We ran HSE06 on r²SCAN geometries on an O atom (neighbours Ga at 1.88 Å (which has 4 O), Ga at 1.88 Å (4 O), In at 2.37 Å (5 O), In at 2.48 Å (6 O); 2.46 Å from the defect) at interstitial H (charge -1; as H on metal; nearest metals In at 1.8 Å, Ga at 2.2 Å, Zn at 2.6 Å, Zn at 2.7 Å and Ga at 2.9 Å) in amorphous In-Ga-Zn oxide (In:Ga:Zn = 5:1:6) (remark: such values missed their lab check; a learned potential made the glass; usually not the lowest form at this charge) and found that its ¹⁷O quadrupolar coupling constant C_Q is -3.43 MHz and its asymmetry parameter of the nuclear quadrupole interaction is 0.83. We ran r²SCAN on an O atom (bonded to 1 In, 1 Ga and 2 Zn; 2.84 Å from the defect) at interstitial H (charge +1; as a hydroxyl; nearest metals Zn at 2.4 Å, Zn at 2.4 Å, Zn at 2.4 Å, Zn at 2.6 Å and In at 2.7 Å) in amorphous In-Ga-Zn oxide (In:Ga:Zn = 1:1:4) (remark: such values missed their lab check; a learned potential made the glass; includes a lasting rearrangement of the glass) and found that its ¹⁷O quadrupolar coupling constant C_Q is 1.97 MHz and its asymmetry parameter of the nuclear quadrupole interaction is 0.52. When an O atom (bonded to 4 In; to 3 In without the defect; 3.90 Å from the defect) at an O vacancy (charge +2; the missing O was bonded to 3 In and 1 Zn; nearest metals Zn at 1.3 Å, In at 2.3 Å, In at 2.4 Å, In at 2.9 Å and Zn at 3.2 Å) in amorphous In-Zn-O with In:Zn = 5:1 is calculated with r²SCAN (remark: such values missed their lab check; a learned potential made the glass; includes a lasting rearrangement of the glass; the sign means little, as η is near 1), the ¹⁷O quadrupolar coupling constant C_Q is 2.31 MHz and the asymmetry parameter of the nuclear quadrupole interaction is 0.96. We ran LAK on r²SCAN geometries on an O atom (bonded to 1 In, 2 Ga and 1 Zn; 3.99 Å from the defect) at an O vacancy (charge 0; the missing O was bonded to 3 In and 1 Ga; nearest metals Ga at 1.6 Å, In at 1.8 Å, In at 2.6 Å, In at 2.7 Å and Ga at 3.2 Å) in a-In–Ga–Zn–O with cation ratio In:Ga:Zn = 1:4:1 (remark: such values missed their lab check; a learned potential made the glass) and found that its ¹⁷O quadrupolar coupling constant C_Q is 2.40 MHz. We ran r²SCAN on an O atom (bonded to 4 In; 3.90 Å from the defect) at interstitial H (charge -1; as H on metal; nearest metals In at 1.8 Å, Zn at 2.2 Å, Zn at 2.5 Å, In at 2.7 Å and In at 3.0 Å) in amorphous In-Zn-O with In:Zn = 2:1 (remark: such values missed their lab check; a learned potential made the glass; usually not the lowest form at this charge; includes a lasting rearrangement of the glass) and found that its ¹⁷O quadrupolar coupling constant C_Q is 1.83 MHz and its asymmetry parameter of the nuclear quadrupole interaction is 0.89. We ran HSE06 on r²SCAN geometries on an O atom (bonded to 2 In and 2 Ga; 2.52 Å from the defect) at an O vacancy holding one H (charge -1; as H on metal; the missing O was bonded to 2 In and 1 Ga; nearest metals Ga at 1.5 Å, In at 2.0 Å, In at 2.6 Å, In at 3.2 Å and Ga at 3.2 Å) in amorphous In-Ga-O with In:Ga = 2:1 (remark: such values missed their lab check; a learned potential made the glass; it may ionize in a larger cell; metals trap two of the electrons, and in HSE06 such forms are almost never as stable as charge +1) and found that its ¹⁷O quadrupolar coupling constant C_Q is -2.40 MHz. We ran r²SCAN on an O atom (bonded to 3 In and 1 Zn at 1.89 to 2.25 Å) in a-In–Ga–Zn–O with cation ratio In:Ga:Zn = 3:1:1 (pristine structure from quench run 5) (remark: such values missed their lab check; a learned potential made the glass) and found that its ¹⁷O quadrupolar coupling constant C_Q is 1.59 MHz and its asymmetry parameter of the nuclear quadrupole interaction is 0.26. We ran LAK on r²SCAN geometries on an O atom (bonded to 4 In; 3.94 Å from the defect) at an O vacancy holding one H (charge -1; as H on metal; the missing O was bonded to 4 In; nearest metals In at 2.0 Å, In at 2.4 Å, Zn at 2.6 Å, In at 2.8 Å and In at 2.8 Å) in a-In–Ga–Zn–O with cation ratio In:Ga:Zn = 10:1:1 (remark: such values missed their lab check; a learned potential made the glass; it may ionize in a larger cell; metals trap two of the electrons, and in HSE06 such forms are almost never as stable as charge +1; includes a lasting rearrangement of the glass) and found that its ¹⁷O quadrupolar coupling constant C_Q is 2.69 MHz. When an O atom (bonded to 3 In; 2.67 Å from the defect) at an O vacancy with one H 2.6 Å away (charge -1; as H on metal; the missing O was bonded to 3 In; the metals nearest to the vacant site are In at 1.6 Å, In at 2.2 Å, In at 2.5 Å, In at 2.8 Å and Ga at 3.0 Å) in amorphous In-Ga oxide (In:Ga = 3:1) is calculated with HSE06 on r²SCAN geometries (remark: such values missed their lab check; a learned potential made the glass; it may ionize in a larger cell; metals trap two of the electrons, and in HSE06 such forms are almost never as stable as charge +1), the ¹⁷O quadrupolar coupling constant C_Q is 5.18 MHz. When an O atom (bonded to 1 Ga and 2 Zn at 1.85 to 2.02 Å) in amorphous Ga-Zn oxide (Ga:Zn = 1:1) (defect-free, quenched sample 5) is calculated with HSE06 on r²SCAN geometries (remark: such values missed their lab check; a learned potential made the glass), the ¹⁷O quadrupolar coupling constant C_Q is 2.90 MHz. We ran LAK on r²SCAN geometries on an O atom (bonded to 2 Ga and 2 Zn; to 1 In, 2 Ga and 1 Zn without the defect; 1.84 Å from the defect) at an O vacancy with one H 3.9 Å away (charge -1; as H on metal; the missing O was bonded to 1 In, 2 Ga and 1 Zn; the metals nearest to the vacant site are Zn at 1.5 Å, Ga at 1.8 Å, Ga at 2.1 Å, Zn at 2.6 Å and In at 3.6 Å) in amorphous In-Ga-Zn oxide (In:Ga:Zn = 2:3:1) (remark: such values missed their lab check; a learned potential made the glass; metals trap two of the electrons, and in HSE06 such forms are almost never as stable as charge +1) and found that its ¹⁷O quadrupolar coupling constant C_Q is 2.58 MHz. We ran HSE06 on r²SCAN geometries on an O atom (bonded to 2 In and 2 Ga; 2.99 Å from the defect) at an O vacancy with one H 3.0 Å away (charge +1; as H on metal; the missing O was bonded to 2 In and 2 Ga; the metals nearest to the vacant site are In at 2.2 Å, Ga at 2.4 Å, Ga at 2.4 Å, In at 2.8 Å and Ga at 3.4 Å) in amorphous In-Ga oxide (In:Ga = 1:1) (remark: such values missed their lab check; a learned potential made the glass) and found that its ¹⁷O quadrupolar coupling constant C_Q is 3.86 MHz.